First-principles data

harmonic transition-state theory on rev-vdW-DF2 gives the elementary step NH3* → NH2* + H* on CH-covered Ru(0001) with 9.8 preadsorbed CH per nm² (1.02 nm² cell) (remark: this method missed its lab check on clean surfaces' barriers; the barrier may be too high, as the path starts above the reactants' lowest state) a log10 of the rate constant of the forward reaction in s⁻¹ at 200 °C of 1.1, a log10 of the rate constant of the forward reaction in s⁻¹ at 300 °C of 3.1, a log10 of the rate constant of the forward reaction in s⁻¹ at 400 °C of 4.5 and a log10 of the reverse rate constant in s⁻¹ at 300 °C, per site at unit coverages of 1.8.